First-principles data

HSE06 on r2SCAN geometries predicts that an O atom (bonded to 4 In; 3.43 Å from the defect) at an O vacancy holding two H (charge 0; as two H on metals; the missing O was bonded to 2 In, 1 Ga and 1 Zn; nearest metals Zn at 1.9 Å, In at 2.2 Å, Ga at 2.3 Å, In at 2.6 Å and Zn at 3.1 Å) in a-InGaZnO (In:Ga:Zn = 2:1:2) (remark: such values missed their lab check; a learned potential made the glass; includes a lasting rearrangement of the glass) has a quadrupole coupling C_Q of ¹⁷O of -0.94 MHz. DFT (r2SCAN) gives an O atom (bonded to 1 In, 2 Ga and 1 Zn; 2.90 Å from the defect) at an O vacancy (charge 0; the missing O was bonded to 2 In and 1 Ga; nearest metals Ga at 1.7 Å, In at 2.0 Å, In at 2.5 Å, Zn at 2.9 Å and In at 3.0 Å) in InGaZnO4 quenched into the amorphous state at 270 K ps⁻¹ (remark: such values missed their lab check; a learned potential made the glass) a quadrupole coupling C_Q of ¹⁷O of 3.00 MHz and a field-gradient asymmetry η of 0.71. DFT (r2SCAN) gives an O atom (bonded to 2 In and 2 Ga; 3.59 Å from the defect) at an O vacancy holding two H (charge +2; as one H on metal and a hydroxyl; the missing O was bonded to 1 In, 1 Ga and 2 Zn; nearest metals Ga at 1.7 Å, Zn at 2.1 Å, Zn at 2.3 Å, In at 2.8 Å and Ga at 3.5 Å) in a-InGaZnO (In:Ga:Zn = 1:3:2) (remark: such values missed their lab check; a learned potential made the glass) a quadrupole coupling C_Q of ¹⁷O of -1.78 MHz and a field-gradient asymmetry η of 0.79. DFT (r2SCAN) gives an O atom (bonded to 3 Ga; 3.62 Å from the defect) (the lower in coupling of 2 such) at interstitial H (charge -1; as a hydroxyl; nearest metals Ga at 2.4 Å, Ga at 2.7 Å, Ga at 2.8 Å, Ga at 2.9 Å and Ga at 3.1 Å) in glassy Ga2O3 (remark: such values missed their lab check; a learned potential made the glass; metals trap two of the electrons, and in HSE06 such forms are almost never as stable as charge +1) a quadrupole coupling C_Q of ¹⁷O of 3.94 MHz and a field-gradient asymmetry η of 0.62. HSE06 on r2SCAN geometries predicts that an O atom (bonded to 2 Ga and 1 Zn; 2.88 Å from the defect) at an O vacancy (charge 0; the missing O was bonded to 2 Ga and 1 Zn; nearest metals Zn at 1.6 Å, Ga at 1.6 Å, Ga at 1.6 Å, Ga at 3.1 Å and Ga at 3.3 Å) in a-InGaZnO (In:Ga:Zn = 1:2:1) (remark: such values missed their lab check; a learned potential made the glass) has a quadrupole coupling C_Q of ¹⁷O of 5.49 MHz. LAK on r2SCAN geometries gives an O atom (bonded to 3 In; to 3 In and 1 Zn without the defect; 2.61 Å from the defect) at an O vacancy (charge +2; the missing O was bonded to 3 In; nearest metals In at 1.9 Å, In at 2.2 Å, In at 2.6 Å, In at 3.5 Å and In at 3.7 Å) in a-InGaZnO (In:Ga:Zn = 10:1:1) (remark: such values missed their lab check; a learned potential made the glass; the structure isn't a minimum in HSE06; includes a lasting rearrangement of the glass) a quadrupole coupling C_Q of ¹⁷O of 4.37 MHz. DFT (r2SCAN) gives an O atom (bonded to 2 Ga and 1 Zn; to 3 Ga and 1 Zn without the defect; 2.23 Å from the defect) at an O vacancy holding one H (charge +1; as H on metal; the missing O was bonded to 2 Ga and 1 Zn; nearest metals Ga at 1.8 Å, Zn at 2.3 Å, Ga at 2.3 Å, Zn at 3.1 Å and Ga at 3.1 Å) in a-InGaZnO (In:Ga:Zn = 1:3:6) (remark: such values missed their lab check; a learned potential made the glass) a quadrupole coupling C_Q of ¹⁷O of 4.33 MHz and a field-gradient asymmetry η of 0.37. HSE06 on r2SCAN geometries gives an O atom (bonded to 1 In and 3 Zn; 2.84 Å from the defect) at an O vacancy (charge +2; the missing O was bonded to 2 In and 2 Zn; nearest metals Zn at 2.4 Å, In at 2.4 Å, In at 2.4 Å, Zn at 2.9 Å and Zn at 3.4 Å) in a-InGaZnO (In:Ga:Zn = 1:1:4) (remark: such values missed their lab check; a learned potential made the glass; the sign means little, as η is near 1) a quadrupole coupling C_Q of ¹⁷O of 3.38 MHz. DFT (r2SCAN) predicts that an O atom (bonded to 2 In and 1 Ga; 3.73 Å from the defect) at interstitial H (charge +1; as a hydroxyl; nearest metals Ga at 2.3 Å, Ga at 2.5 Å, Zn at 2.6 Å, In at 2.7 Å and Zn at 3.2 Å) in amorphous In-Ga-Zn oxide (In:Ga:Zn = 2:2:1) (remark: such values missed their lab check; a learned potential made the glass) has a quadrupole coupling C_Q of ¹⁷O of 3.46 MHz and a field-gradient asymmetry η of 0.58. r2SCAN with semicore states gives an O atom (bonded to 4 In at 2.06 to 2.60 Å) in glassy In2O3 (defect-free, quenched sample 4) (remark: such values missed their lab check; a learned potential made the glass) a quadrupole coupling C_Q of ¹⁷O of -1.81 MHz. DFT (r2SCAN) gives an O atom (bonded to 4 Zn; 3.09 Å from the defect) at an O vacancy (charge +2; the missing O was bonded to 1 In and 3 Zn; nearest metals Zn at 1.9 Å, In at 2.6 Å, Zn at 2.7 Å, Zn at 2.7 Å and Zn at 3.1 Å) in amorphous In-Zn oxide (In:Zn = 1:3) (remark: such values missed their lab check; a learned potential made the glass) a quadrupole coupling C_Q of ¹⁷O of 1.54 MHz and a field-gradient asymmetry η of 0.64. DFT (r2SCAN) predicts that an O atom (bonded to 1 Ga and 2 Zn; 2.91 Å from the defect) at an O vacancy holding one H (charge +1; as H on metal; the missing O was bonded to 3 In and 1 Zn; nearest metals Zn at 1.9 Å, In at 2.1 Å, In at 2.5 Å, In at 2.6 Å and Zn at 3.5 Å) in a-InGaZnO (In:Ga:Zn = 2:1:1) (remark: such values missed their lab check; a learned potential made the glass; the sign means little, as η is near 1) has a quadrupole coupling C_Q of ¹⁷O of -4.54 MHz and a field-gradient asymmetry η of 0.91.